DFT results

Pnma Sb2Se3(100) with a Fm-3m LaH2(110) overlayer; r2SCAN+rVV10 (remark: this method failed a lab check: work of separation); work of separation: 1.78 J/m^2
β-(AlxGa1−x)2O3 (x = 0.125)/β-AlGaO3 interface on a (−201) β-AlGaO3 substrate; a dielectric-dependent hybrid+SOC; conduction band discontinuity ΔEc (positive if higher in β-AlGaO3): 0.676 eV; calculated Eg(β-Al0.25Ga1.75O3): 5.46 eV; calculated Eg(β-AlGaO3): 6.33 eV
Pm-3m MgAg(110) with a C2/m NbAs2(20-1) overlayer; r2SCAN+rVV10; work of separation: 1.89 J/m^2; shortest nearest-neighbour distance across the interface: 2.56 angstrom; Φ(NbAs2) − Φ(MgAg): 1.00 eV
Cmc21 BaMgF4(010) on Pn-3m Cu2O(110); r2SCAN+rVV10; shortest nearest-neighbour distance across the interface: 1.93 angstrom; potential step due to the interface dipole: -0.365 eV